Computed values

- Zn2AuInO4 (P63/mmc): the RPA on a reaction (on r2SCAN's orbitals, with some energies from r2SCAN) (remark: with the correction of another form of a product) ΔE_rxn (RPA) for loss of Zn(s) 3.32 eV per Zn atom
- Zn2PtPd (No. 139), reaction: release_Zn: the RPA on a reaction (on r2SCAN's orbitals) ΔE_rxn (RPA) for loss of Zn(s) 1.10 eV per Zn atom